Calculated properties

Within r2SCAN meta-GGA, Al7N2P4As [R3m] (on the lattice of Ga7N2P4As) is found to have a calculated E_g (direct) of 0.194 eV.
Within HSE06 hybrid DFT, CdZn2S3 [P6_3mc] is found to have a calculated E_g (direct) of 2.644 eV.
Within WC, LiVPtZn [F-43m] (cell parameters taken from LiNbPtZn) (remark: doubtful: the gap is so narrow that the bands may be crossed or inverted) is found to have a calculated E_g (direct) of 0.435 eV.
BaTiN2 [I-42d] was studied in optB86b-vdW, where its calculated E_g (direct) equals 1.905 eV.